Calculated properties

crystal	symmetry	system	method	calculated VBM–CBM gap [eV]	observed
Nb3 O8 W1	P2/m	-	PBEsol	0.00	-
Br6 Cs3 Y1	Fm-3m	P = 3 GPa	r²SCAN	4.99	-
InSbSeTe2	-	sheet	PBE	0.16	-
NiAs-type PtBi	P63/mmc	-	LDA (VWN)	0.00	band gap 0 eV (B8_1, a metal, no gap)
Mg1 O8 W2 Zn1	P2	uniaxially strained by +1.2% along [001]	HSE06@PBE	4.96	-
Ga2 Ge2 Te5	P-3m1	under biaxial strain of +3% in the (0001) plane	PBEsol	0.00	-
Mg1 O5 Ti2	Cmc21	-	PBE	2.77	Mg1 O5 Ti2 (Cmcm): band gap 3.6 eV (298 K)
Cr1 N3 Sr3	P63/m	P = 2.5 GPa	vdW-DF-cx	0.00	-
SiGe	P-6m2	-	HSE06	0.66	Si0.5Ge0.5 (alloy, amorphous): optical gap 1.43 eV (film, hydrogenated a-Si,Ge:H, about 50 at.% Ge, magnetron sputtered, Tauc plot)
Al2 As1 P1	R3m	uniaxially strained by +3% along [0001]	PBE	1.30	-
Ge2 Si2 Ti3 V1	Pmmm	-	PBE	0.00	-
Re1 Se4 Sn1	P2/m	P = 0.5 GPa	rev-vdW-DF2	0.00	-
Ga1 Ge2 Sb1 Te5	P3m1	-	rSCAN	0.00	-
w-BN	-	-	mBJ+SOC	6.71	BN (hexagonal, P63/mmc): band gap 5.9 eV
O10 Sb2 Ta1 V1	Amm2	-	PBE	1.36	-
Al2 Ga1 In1 N4	Pm	-	PBE	1.58	-